Simulation summary

According to LAK on r²SCAN geometries, an O atom (bonded to 1 In and 2 Ga; 2.53 Å from the defect) at an O vacancy holding one H (charge -1; as H on metal; the missing O was bonded to 2 In and 2 Ga; nearest metals In at 2.0 Å, In at 2.3 Å, Ga at 2.3 Å, Ga at 2.3 Å and In at 2.9 Å) in amorphous multicomponent oxide with In, Ga and Zn cations in a mole ratio of 3:2:1 (remark: such values missed their lab check; a learned potential made the glass; it may ionize in a larger cell; metals trap two of the electrons, and in HSE06 such forms are almost never as stable as charge +1) has a ¹⁷O quadrupolar coupling constant C_Q of 3.47 MHz.
At the harmonic transition-state theory on optB88-vdW//rev-vdW-DF2 level, the reaction Ru(cyclo[C(CHCH3)CHCHCHCH])(dmpd)* → Ru(dmpd)* + cyclo[C(CHCH3)CHCHCHCH]* on Ru(10-11) (dmpd: 2,4-dimethylpentadienyl) (remark: the same calculation in rev-vdW-DF2 missed its lab check on barriers; close to its periodic image, so may depend on the cell's size; the barrier may be too low, as DFT didn't follow the whole path; the saddle is mainly another motion than the bond's breaking) shows a log10 of the forward rate coefficient in s⁻¹ at 200 °C of 8.8, a log10 of the forward rate coefficient in s⁻¹ at 300 °C of 9.4 and a log10 of the forward rate coefficient in s⁻¹ at 400 °C of 9.9.
According to DD-PBE0 on HSE06 geometries, a C_O-H_i pair in monoclinic gallium oxide (charge 0, spin 1/2, on the O site with 3 Ga at a mean 1.91 Å, about Cs symmetry, nucleus: C with 1 H at 1.08 Å and 3 Ga at 1.91 to 2.09 Å, part of the defect and with the most spin) (remark: this charge is never the stable one) has a ¹³C Fermi contact term a of 39.4 MHz, a ¹³C anisotropic hyperfine parameter b (A∥ = a + 2b) of 61.0 MHz and a Voronoi atomic spin population ρ of 0.622 electrons.
According to r²SCAN+rVV10, wurtzite AlN with Ca on 16.7% of the cation sites and Hf on 16.7% of the cation sites ((0001) film at +3% biaxial strain, one quasi-random Al32Ca8Hf8N48 cell, single domain) has a clamped-ion e33 of -0.33 C/m², an internal-strain term of e33 of 2.87 C/m² and an elastic constant C33 without internal-strain relaxation of 344 GPa.
According to RPBE//rev-vdW-DF2, Al(CH3)2ClF adsorbed on Al-terminated RuAl(100) (remark: the same calculation in rev-vdW-DF2 missed its lab check) has a formation energy with Al(s), CH4(g), HCl(g), HF(g) and H2(g) as reference species of -2.88 eV.
According to r2SCAN, an extra La atom in fluorosilicate glass (SiOF) with 7% F (charge +3, mean over cells' lowest sites) (remark: this method missed its lab check; the glass is a bond-switching model) has a shortest La–X distance (X = any atom) of 2.41 Å.
According to HSE06 on r²SCAN geometries, an O atom (bonded to 2 In and 1 Ga at 1.87 to 2.10 Å) in amorphous InGaZnO4 (cooled at 270 K/ps) (defect-free, quenched sample 3) (remark: such values missed their lab check; a learned potential made the glass) has a ¹⁷O quadrupolar coupling constant C_Q of 6.28 MHz.
At the DD-PBE0 level, self-localized holes in the peroxide configuration (q = +2) in an amorphous In-Zn-O network with 1 In to every 5 Zn (on atoms within a few Å of an O site at the top of the valence band, originally bonded to Zn at 1.94 Å, Zn at 1.99 Å, Zn at 2.03 Å, Zn at 2.06 Å, Fermi level at the conduction band minimum, against the perfect film) (remark: a learned potential made the glass; not checked against measurements, and a related check on crystals missed; one site in one model; includes a lasting rearrangement of the glass) shows an E^f (q = +2) of 3.86 eV.
At the r²SCAN+rVV10 level, SiH2I2* on hexagonal La2O3(0001) hydroxylated to 10.0 OH per nm² (coverage 0.83 per nm², intact) (remark: not checked against measurements; partly dissociated, with a bond stretched by over 18%; distant slab atoms move, so it may depend on the cell's size; one of several forms of this termination; the surface is metastable, as it has a lower form; at best metastable, as a reacted form is lower in r2SCAN+rVV10; a bond of the surface opens) shows an adsorption energy (negative if bound) of -1.40 eV.
According to HSE06//r²SCAN+rVV10, hydroxylated rutile SnO2(110), with 4.7 terminal OH and 4.7 bridging OH per nm², after replacing 4.7 OH per nm² by Cl (1.29 nm² cell) (remark: sensitive to the slab's thickness) has a vacuum-level shift ΔE_vac from the unmodified surface, with the slab-interior potential as reference of 0.81 eV.
At the LDA level, a (001) TiO2/ZrO2 SL (anatase) (2 and 2 cation planes in turn, stress-free, space group P21/m, the ideal anatase cell's axes a ≤ b, single domain at 0 K and fixed strain) (remark: the same calculation in r2SCAN+rVV10 missed its lab check) shows a lowest eigenvalue of ε(0) of 13.5, a median eigenvalue of the static permittivity tensor εs of 30.1 and a static dielectric constant εs (largest principal component) of 38.5.
According to ωB97M-V//r²SCAN+rVV10, the reaction O-H* + Hf(NMe2)4 → O-Hf(NMe2)3* + HNMe2 (Hf(NMe2)4 = tetrakis(dimethylamido)hafnium) at a full inhibitor layer of butanethiol (bound by BuSH + OH* → C4H9S* + H2O; 3.3 per nm²), less one molecule per cell, on amorphous HfO2 with 6.7 OH per nm² (1.19 nm² cell) (remark: not checked against measurements; an unconfirmed saddle; one patch of a glass that a learned potential made) has an energy of the transition state with respect to the separated reactants of -1.31 eV and an increase in TS energy caused by the inhibitor, relative to the uninhibited surface, each at its best site of 0.81 eV.
According to RPBE, Mo on Al's site in L12 Al3Sc (Pm-3m) (remark: not checked against measurements) has a relaxation volume of 2.4 Å³, a (dE_f/dε_∥)_min over orientations, (001) biaxial strain, tension positive of -39 meV/%, a maximum dE_f/dε over defect orientations for biaxial tensile strain in the (001) plane of 18 meV/%, a dE_f/dε for uniaxial stress ∥ [100] (ε > 0 in tension, min. over orientations) of -40 meV/% and a highest slope of formation energy vs. tensile strain among defect orientations, uniaxial stress along [100] of 8 meV/%.
According to HSE06, Hf_In defect near the interface between amorphous HfO2 and the amorphous In2O3 beneath it (3.0 Å into the amorphous In2O3 from interface 1) (remark: one site in one model; the glass itself may hold the carrier; includes a wider rearrangement of the stack; this method missed its lab check) has a thermodynamic charge-state transition energy (+3/+1) measured from the valence band top of amorphous In2O3 of 1.07 eV.
According to rev-vdW-DF2//r²SCAN+rVV10, SiPh(OMe)3 adsorbed on bare α-MoO3(010) (coverage 0.77 per nm², intact) (remark: not checked against measurements) has an adsorption energy (negative if bound) of -0.49 eV.
According to rev-vdW-DF2, the reaction AlH(Me-amd)* → Al(Me-amd)* + H* on Rh(111) (Me-amd: N,N'-dimethylacetamidinate) (remark: this method missed its lab check) has a forward activation barrier from the adsorbed reactant of 0.05 eV.